Calculated properties

K2NaRbAg2Bi2 (Pm) by r2SCAN+D3(BJ)-ATM -> electron effective mass m* 0.21 m_0
RbK3Na2As2 (P3m1) by r2SCAN -> electron effective mass m* 0.14 m_0
Cu2CdTiS4 (I-42m) by r2SCAN -> electron effective mass m* 0.86 m_0
GaPS2TeSe (P1) by PBEsol -> electron effective mass m* 0.70 m_0
Ca2SnTe3 (P-3m1) by mTASK -> electron effective mass m* 0.35 m_0
AlGa3GeO8 (Cm) by r2SCAN -> electron effective mass m* 0.32 m_0
LiBaAs (P4/nmm) by r2SCAN (remark: doubtful) -> electron effective mass m* 0.20 m_0
Li2Be2PSb (P4mm) by PBEsol -> electron effective mass m* 0.31 m_0